Calculated properties

zinc-blende aluminum monophosphide in F-43m, cubic, substitutional gallium on the aluminum site, 1 × 10²⁰ neutral defects per cubic centimeter by PBEsol (partly with r2SCAN force constants) + T-matrix and Boltzmann transport (remark: the same calculation in r2SCAN missed its lab check) => reduction of the lattice thermal conductivity at 300 K 36 %, added thermal resistivity at 300 K 6.9 m K/kW